Computed values

According to DFT-r2SCAN, a Zn atom (bonded to 4 O; 3.55 Å from the defect) at an O vacancy (charge +2; the missing O was bonded to 1 In and 2 Ga; nearest metals In at 2.3 Å, Ga at 2.5 Å, Zn at 2.9 Å, Ga at 3.1 Å and Ga at 3.5 Å) in amorphous InGaZnO4 of low density (5.53 g/cm³) (remark: not checked against measurements; a learned potential made the glass; without the cell's charged background, about 0.2 eV higher per unit of positive charge; with the core hole its sign may differ) has an initial-state ΔBE(Zn 1s) vs. the Zn mean in the defect-free film of -0.38 eV and a Zn 1s binding energy shift without final-state effects, relative to the same atom in the absence of the defect of -0.10 eV.
According to transition-state theory on HSE06-D3(BJ)//r2SCAN+rVV10, the reaction O-H* + RuCp2 → O-Ru(C5H5)* + CpH (RuCp2 = bis(cyclopentadienyl)ruthenium) on amorphous SiO2 surface bearing 4.1 OH groups per nm² (1.45 nm² cell, gas at 10 Pa) (remark: r2SCAN+rVV10 missed its lab check on sticking probabilities; one patch of a glass that a learned potential made; the adsorbed and transition states count from slightly different forms of the surface; the reference surface relaxed to a lower form; the slab has a lower form) has an Arrhenius parameter E_a for the rate constant from the adsorbed state at 250 °C of 1.77 eV and a log10 of the surface reaction rate constant relative to the adsorbed state, k in s⁻¹, T = 250 °C of -5.2.